First-principles data

| crystal | space group | system | theory | remark | result |
|---|---|---|---|---|---|
| Ca₅Pd₄Au intermetallic | P4/mmm | V_Ca[0] center (site 2 of 3), relative to the pure elements, supercell of 40 atoms | r2SCAN+SOC | doubtful: it includes the strain energy of another functional's geometry | formation energy E_f 2.70 eV |
| RhPtGe₂ (rhodium platinum germanide) | Pmn2₁ | (010) surface plane, 16.6 Å thick layer | HSE03 | - | electron work function 4.73 eV |